First-principles data

## polar orthorhombic ZrO2 (Pca2₁) with N on 3.12% of anion sites, charge-compensated by vacancies on 1.56% of O sites, lattice-matched to the (111) plane of the polar phase at 0% biaxial strain, in its own lowest-energy orientation, Zr32O61N2 supercell
r2SCAN results
remark: not checked against measurements
shortest edge of the pseudocubic cell: 5.083 Å
middle edge of the pseudocubic cell: 5.111 Å
longest edge of the pseudocubic cell: 5.281 Å

## Cu on Si's site near the interface of pseudomorphic Si0.75Ge0.25 on Si(001), d = 2.0 Å from interface 1 into Si0.75Ge0.25, NN: 4 Si
HSE06 results
remark: one site in one model; one charge is only metastable
vertical level above valence band of Si0.75Ge0.25 (charge -3 to -2): 0.95 eV
relaxation energy after the vertical transition (charge -3 to -2): 0.13 eV
mass-weighted displacement ΔQ between the charge states (-2/-3): 1.7 amu^½ Å

## amorphous oxide with a metal composition of In:Ga:Zn = 3:1:1, O atom (bonded to 2 In and 1 Zn; 2.44 Å from the defect) at an O vacancy with one H 2.7 Å away (charge -1; as H on metal; the missing O was bonded to 2 In and 1 Ga; the metals nearest to the vacant site are In at 1.5 Å, Ga at 1.7 Å, In at 2.9 Å, Zn at 3.2 Å and In at 3.3 Å)
LAK on r²SCAN geometries results
remark: such values missed their lab check; a learned potential made the glass; metals trap two of the electrons, and in HSE06 such forms are almost never as stable as charge +1; includes a lasting rearrangement of the glass
quadrupole coupling C_Q of ¹⁷O: 3.61 MHz

## Pd at the symmetric Σ17 [001] tilt grain boundary with (530) boundary plane in bcc Mo, solute coverage of one atom per 0.87 nm²
r2SCAN results
remark: only its sign was checked against measurements
Rice-Wang change in the work of separation per solute atom (negative if embrittling) (solute at its most stable site on either fracture surface): -0.76 eV
change in the work of separation per area (solute at its most stable site on either fracture surface): -0.14 J/m²

## monoclinic hafnium(IV) oxide (space group P21/c), Y(Hf)–H(i), charge -1, spin 1/2, about C1 symmetry, nucleus: Hf with 7 O at 2.07 to 2.25 Å, 3.19 Å from the atom with the most spin
DD-PBE0 on HSE06 geometries results
remark: hardly checked against measurements for such a metal; this charge is never the stable one; the orbital term is left out, and may be large; the isotropic part lacks core polarization
isotropic ¹⁷⁷Hf hyperfine coupling a: -17.6 MHz
axial ¹⁷⁷Hf hyperfine coupling b (A∥ = a + 2b): 6.02 MHz

## α-aluminum(III) oxide, Hg(Al) center, charge +1, spin 1, about C3 symmetry, nucleus: Al with 6 O at 1.83 to 2.03 Å, 2.82 Å from the atom with the most spin
DD-PBE0 on HSE06 geometries results
quadrupole coupling eQVzz/h of ²⁷Al: 5.62 MHz
net spin on the atom (in its Voronoi cell): -0.007 electrons

## monoclinic zirconium(IV) oxide, Nb(Zr)–Sc(Zr), charge -1, spin 1/2, about C1 symmetry, nucleus: Sc with 7 O at 2.07 to 2.32 Å, part of the defect, 3.87 Å from the atom with the most spin
HSE06 results
net spin on the atom (in its Voronoi cell): 0.004 electrons
net d spin on the atom (in its PAW sphere): 0.004 electrons

## O interstitial near the Si(001) interface with HfO2, interface 2 (lower (001) face of Si, against HfO2), 0.9 Å into the Si, coordinated by 2 Si in charge state 0 and by 2 Si in charge state -2
HSE06 results
remark: one site in one model; one charge is only metastable; the defect moves or rebonds away from this site; this method missed its lab check
transition level above valence band of Si (0/-2): 1.53 eV
transition level below conduction band of Si (0/-2): -0.41 eV
transition level above valence band of amorphous HfO2 (0/-2): 4.39 eV
transition level below conduction band of amorphous HfO2 (0/-2): 1.16 eV

## anatase-phase TiO2 (space group I41/amd) with 3.12% of the O atoms replaced by F (1.8×10²¹ cm⁻³), periodic neutral impurities, r2SCAN lattice of the undoped host, spin-orbit coupling neglected
HSE06 on r²SCAN geometries results
remark: not checked against measurements
shift on doping of the lowest level into which the valence band edge splits: -0.146 eV
spectral weight of the lowest level into which the valence band edge splits: 20 %
shift on doping of the second-lowest level into which the valence band edge splits: -0.071 eV
spectral weight of the second-lowest level into which the valence band edge splits: 69 %

## Ga-Zn-O in the amorphous phase (Ga:Zn at. ratio 1:1), Zn atom (with a share of the trapped electrons; neighbours O at 2.03, 2.09 and 2.36 Å; nearest metal Zn at 2.40 Å; 2.82 Å from the defect) at an O vacancy holding one H (charge -1; as H on metal; the missing O was bonded to 2 Ga and 2 Zn; nearest metals Ga at 1.7 Å, Zn at 2.1 Å, Ga at 2.3 Å, Zn at 2.4 Å and Zn at 2.8 Å)
r2SCAN results
remark: such values missed their lab check; a learned potential made the glass; it may ionize in a larger cell; metals trap two of the electrons
quadrupole coupling C_Q of ⁶⁷Zn: 38.1 MHz
field-gradient asymmetry η: 0.38

## aqueous conversion of [Ce(H2PO4)3(H2O)6] (tricapped trigonal prismatic, doublet, ligand bound by 3 phosphoryl O, protonated at phosphoryl O ×6) to [Ce(H2PO4)3(H2O)5] (square antiprismatic, doublet, ligand bound by 3 phosphoryl O, protonated at phosphoryl O ×6), balanced by liquid water; ligand, in any protonation state: phosphate
LC-ωPBE-D3(BJ)/SMD//B3LYP-D4 with no outer waters results
remark: not checked against measurements
standard Gibbs energy change at 25 °C: 7.3 kJ/mol

## (2×1) reconstruction of clean Ge(001), band of the scissor of BH2 bonded to two Ge (one mode per cell) at the reacting site after the step BH3(g) → BH2* + H* (at the two atoms of one dimer (bare Ge and bare Ge)), slab model with a cell area of 2.6 nm²
PBEsol results
remark: not checked against measurements; other bonds also changed, which the equation doesn't show; the product may have lower forms; rough, from few k-points
infrared intensity (per cell, summed over both in-plane directions): 86 km/mol

## reconstructed amorphous Si3N4 with NH2 and NH, plus 1.7 HF per nm², recoil ejection of Si(NH2)2 from the surface, whole Si(NH2)2 group kicked along the outward surface normal, 2 Si–N bonds to the surface, group's Si atom 1.98 Å below the topmost atom, 1.16 nm² cell, 0 K
r2SCAN results
remark: a learned potential made the glass
mean length of its Si-N bonds to the surface (before the kick): 1.73 Å
mean Si-N bond length within the group (before the kick): 1.71 Å
mean N-H bond length within the group (before the kick): 1.01 Å
total Bader charge of the group (before the kick): 1.60 e
Bader charge of the kicked Si (before the kick): 3.10 e
mean Bader charge of the N bonded to it (before the kick): -2.15 e

## pentatitanium trisilicide (Ti5Si3) (space group P63/mcm), interstitial N diffusion, N surrounded by 2 Si and 3 Ti at the rate-determining saddle point for three-dimensional diffusion
r2SCAN results
Bader charge of N: -1.98 e
Bader volume of N: 11.4 Å³

## hafnium(IV) silicate (HfSiO4) (space group I41/amd), Ge(Hf) center, spin-1/2 center with charge +1 and roughly C1 symmetry
r²SCAN on HSE06 geometries results
net spin on all the Ge atoms: 0.00 electrons
net spin on all the Hf atoms: -0.02 electrons
net spin on all the O atoms: 1.03 electrons
net spin on all the Si atoms: -0.02 electrons

## S adatom on Rh(100)
PBEsol results
remark: not checked against measurements
adsorption energy from the free atom (negative if bound): -6.672 eV